Calculations on Si4 Sr3 Zn4 (Immm, No. 71) with r²SCAN yield a mean Bader charge (Sr) of 1.37 e, a mean Bader charge (Zn) of -0.12 e and a mean Bader charge (Si) of -0.91 e.

Calculations on Rb3 S6 Sc1 Y2 (C2/m, No. 12) with r2SCAN+rVV10 shifted to the HSE06 gap yield a refractive index at long wavelengths of 2.18, an electronic permittivity of 4.73, a refractive index at 589 nm of 2.28, a birefringence at long wavelengths of 0.089, a birefringence at 589 nm of 0.115 and a Abbe number of 14.

Calculations on B6 Co12 Nd1 (R-3m, No. 166) with r²SCAN yield a mean Bader basin volume (Nd) of 17.6 Å³, a mean Bader basin volume (Co) of 10.3 Å³ and a mean Bader basin volume (B) of 7.8 Å³.

With r²SCAN, we obtain for Mo1 Sc1 (Imma, No. 74) a shear modulus of 54.7 GPa, a Young's modulus of 140 GPa, a Poisson ratio of 0.28, a density of 6.10 g/cm³, a hydrostatic bulk modulus of 107 GPa and a universal anisotropy index of 0.14.